An O dopant on a N site (next to 1 Hf, 1 Ti and 4 Zr) in HfZr2Ti2N5 (Cm) (1/15 substitution) was studied in r2SCAN+D3(BJ)-ATM, where its density of states N(E) averaged over approximately EF ± 0.4 eV equals 0.367 states/eV per atom.
Within DFT-PBEsol, a Ge dopant on a Sb site in CuMnSb (I-4m2) (1/8 substitution) is found to have a density of states N(E) averaged over approximately EF ± 0.4 eV of 0.384 states/eV per atom and a largest on-site spin moment of 3.809 μ_B.
MgHf2N3I (P4/mmm) was studied in DFT-PBEsol, where its density of states N(E) averaged over approximately EF ± 0.4 eV equals 0.187 states/eV per atom.
Within DFT-PBE, In2Fe2CSe (P4mm) is found to have a density of states N(E) averaged over approximately EF ± 0.4 eV of 0.572 states/eV per atom.
Within DFT-r2SCAN, a P dopant on a B site in Nb3B2 (P4/mbm) (1/12 substitution) is found to have a density of states N(E) averaged over approximately EF ± 0.4 eV of 0.278 states/eV per atom.
Neutral H at an interstitial site in rhombohedral antimony (supercell of 32 atoms) was studied in TPSS, where its density of states N(E) averaged over approximately EF ± 0.4 eV equals 0.264 states/eV per atom.
A Se dopant on a N site (next to 6 Nb) in TaNb2N3 (P-6m2) (1/12 substitution) was studied in DFT-PBEsol, where its density of states N(E) averaged over approximately EF ± 0.4 eV equals 0.126 states/eV per atom.
AlB2-type yttrium diboride was studied in DFT-PBEsol, where its density of states N(E) averaged over approximately EF ± 0.4 eV equals 0.340 states/eV per atom, its polycrystalline shear modulus in the Voigt-Reuss-Hill approximation equals 159.7 GPa, its VRH Young's modulus equals 366.3 GPa, its c11 equals 379.1 GPa, its c12 equals 50.14 GPa and its c13 equals 86.75 GPa.
Ga5P2N2As (Cm) was studied in PBE+D3(BJ), where its density of states N(E) averaged over approximately EF ± 0.4 eV equals 0.030 states/eV per atom.
Within DFT-PBEsol, a neutral Cs vacancy in CsTiF3 (Pm-3m) (40-atom cell) (remark: doubtful) is found to have a density of states N(E) averaged over approximately EF ± 0.4 eV of 0.583 states/eV per atom and a spin polarization near the Fermi level of 99.97 %.
Within DFT (LDA), a neutral Ge antisite on the Si site (site 2 of 4) in SnSi4C3Ge2 (Cm) (supercell of 30 atoms) is found to have a density of states N(E) averaged over approximately EF ± 0.4 eV of 0.133 states/eV per atom.
Within DFT-PBEsol, a Li dopant on a Zn site (4-fold site) in NaZn4As3 (R-3m) (doped with 6.25% lithium) (remark: doubtful) is found to have a density of states N(E) averaged over approximately EF ± 0.4 eV of 0.115 states/eV per atom.
Within DFT-PBE, neutral O at an interstitial site in CdZn11 (Pmm2) (supercell of 24 atoms) is found to have a density of states N(E) averaged over approximately EF ± 0.4 eV of 0.258 states/eV per atom.
Within rev-vdW-DF2, a neutral vacancy on the N sublattice in B1 zirconium nitride (supercell of 32 atoms) is found to have a density of states N(E) averaged over approximately EF ± 0.4 eV of 0.344 states/eV per atom.
A Bi dopant on a Ta site in 1T-tantalum disulfide (P-3m1) (doped with 25% bismuth) was studied in rev-vdW-DF2, where its density of states N(E) averaged over approximately EF ± 0.4 eV equals 0.351 states/eV per atom.
Within DFT-PBEsol, a Cd dopant on a Ga site in InGaPSb (R3m) (doped with 14.3% cadmium) is found to have a density of states N(E) averaged over approximately EF ± 0.4 eV of 0.142 states/eV per atom.
Within RPBE, ditungsten carbide (W2C) (P-31m) is found to have a density of states N(E) averaged over approximately EF ± 0.4 eV of 0.562 states/eV per atom.
Within PBE+D3(BJ), a neutral vacancy on the Se sublattice (site 1 of 7) in TiZr3SSe7 (P3m1) (supercell of 36 atoms) is found to have a density of states N(E) averaged over approximately EF ± 0.4 eV of 0.316 states/eV per atom.
Within DFT-PBE, Nb3InN4 (Pm-3m) is found to have a density of states N(E) averaged over approximately EF ± 0.4 eV of 0.568 states/eV per atom.
Within DFT-PBEsol, Nb4CN2 (I-4m2) is found to have a density of states N(E) averaged over approximately EF ± 0.4 eV of 0.450 states/eV per atom.
Within rev-vdW-DF2, a neutral Te interstitial in NbWSTe3 (P3m1) (24-atom cell) (remark: doubtful: the cells may differ in a second way, such as a distortion that only some of them made, so their differences needn't come from the stated change) is found to have a density of states N(E) averaged over approximately EF ± 0.4 eV of 0.426 states/eV per atom.
Within RPBE, a neutral Nb antisite on the Ta site in TaNbN (P3m1) (supercell of 27 atoms) is found to have a density of states N(E) averaged over approximately EF ± 0.4 eV of 0.415 states/eV per atom.
Within DFT-PBE, neutral Li at an interstitial site in NbWS2Se2 (P-6m2) (supercell of 24 atoms) is found to have a density of states N(E) averaged over approximately EF ± 0.4 eV of 0.331 states/eV per atom.
Within DFT-r2SCAN, an Al dopant on an In site (6-fold site) in Ni3In2S2 (R-3m) (1/8 substitution) is found to have a density of states N(E) averaged over approximately EF ± 0.4 eV of 0.417 states/eV per atom.
Within DFT-r2SCAN, a P dopant on a N site in anti-NiAs-type niobium nitride (doped with 25% phosphorus) is found to have a density of states N(E) averaged over approximately EF ± 0.4 eV of 0.328 states/eV per atom.
Within DFT-r2SCAN, a Mo dopant on a Ta site in C15 Be2Ta (1/8 substitution) is found to have a density of states N(E) averaged over approximately EF ± 0.4 eV of 0.530 states/eV per atom.
Ag3In4Bi (Pm) was studied in DFT-PBEsol, where its density of states N(E) averaged over approximately EF ± 0.4 eV equals 0.379 states/eV per atom.
A Zr dopant on a Ti site in TiNbSi4 (F222) (1/6 substitution) was studied in DFT-PBEsol, where its density of states N(E) averaged over approximately EF ± 0.4 eV equals 0.270 states/eV per atom.
Within DFT-PBEsol, β-titanium trichloride (P63/mcm) (remark: doubtful) is found to have a density of states N(E) averaged over approximately EF ± 0.4 eV of 0.482 states/eV per atom.
Within revPBE, gold (Au) (R-3m) is found to have a density of states N(E) averaged over approximately EF ± 0.4 eV of 0.286 states/eV per atom.
Within DFT-PBEsol, a Sr dopant on a Ca site in CaIn2 (P63/mmc) (1/12 substitution) is found to have a density of states N(E) averaged over approximately EF ± 0.4 eV of 0.207 states/eV per atom.
VNiSi (F-43m) was studied in DFT-PBE (remark: doubtful), where its density of states N(E) averaged over approximately EF ± 0.4 eV equals 0.985 states/eV per atom and its spin polarization near the Fermi level equals 69.92 %.